| Compound | Case | Method | Remark | Result |
|---|---|---|---|---|
| gas-phase dissociative attachment (e + Co(CO)(NO)(N2) → NO⁻ + Co(CO)(N2)) | - | B2GP-PLYP-D3(BJ)//ωB97X-D3(BJ) | not checked against measurements; the double hybrid and the other functionals disagree; spin-contaminated | 0 K thermochemical threshold energy 0.55 eV |
| amorphous HfO2 surface with an OH density of 6.7 nm⁻² | reaction [C4H10O3P]H* + Ru(EtCp)2 → [C4H10O3P]Ru(EtCp)* + EtCpH (Ru(EtCp)2 = bis(ethylcyclopentadienyl)ruthenium) at a full inhibitor layer of butylphosphonic acid (bound by BuPO3H2 + OH* → PC4H10O3* + H2O; 3.3 per nm²), at a gas pressure of 10 Pa, in a 1.19 nm² simulation cell | transition-state theory on ωB97M-V//r²SCAN+rVV10 | not checked against measurements; one patch of a glass that a learned potential made; with estimated vibrations | Ea for desorption of the gaseous product (Arrhenius, 250 °C) 0.69 eV; log10 k in s⁻¹ for the product desorption step at 250 °C 12.1 |
| elementary step CH2CHCHCH2O* + * → CH2CHCHCHO* + H* on Ru(0001) | - | harmonic transition-state theory on r²SCAN+rVV10//rev-vdW-DF2 | the same calculation in rev-vdW-DF2 missed its lab check on barriers | log10(kf/s⁻¹) at 200 °C 9.7; log10(kf/s⁻¹) at 300 °C 10.3; log10(kf/s⁻¹) at 400 °C 10.8; log10 of the reverse rate constant in s⁻¹ at 300 °C, per site at unit coverages 3.8 |
| free-standing (011) slab of polar orthorhombic (Pca21) Hf0.5Zr0.5O2 with 8 cation layers | c-axis polarization, alternating hafnium and zirconium planes, uptake of 2 OH⁻ per 37 Å² on the positive face and as many H⁺ on the negative face | r²SCAN+rVV10 | not checked against measurements | mean bond length ⟨d⟩ between OH and its 3 cation neighbours on the face with negative bound charge 2.37 angstrom; average Bader charge of OH coordinated to 3 cations on the negatively polarized surface -0.74 e |